DFT results

compound; space group; case; functional; remark; γ_surf [J m⁻²]
tetragonal CaPd2Ge2; I4/mmm, no. 139; (100) facet, 6.5 Å slab; DFT (PBE); -; 0.94
hexagonal IrCu; P-6m2, no. 187; (11-20) facet, 6.6 Å slab; DFT (PBEsol); -; 2.54
orthorhombic Ti3MoN2; Imm2, no. 44; (100) facet, 4.1 Å slab; r2SCAN meta-GGA; -; 1.86
Mg2Ti3O8; C2/m; (100) surface, 9.7 Å film; DFT (PBEsol); doubtful: it includes the strain energy of another functional's geometry; 0.65